First-principles data

* V4SiSb2 (100) surface [I4/mcm], top layer V, then Sb: r²SCAN change in distance of the outermost V atoms from the slab midplane on relaxation -0.15 angstrom
* Nb2NiP (100) surface [P2_1/m], top layer NiP, then 2 Nb: r²SCAN change in distance of the outermost Ni atoms from the slab midplane on relaxation -0.16 angstrom, change in distance of the outermost P atoms from the slab midplane on relaxation -0.08 angstrom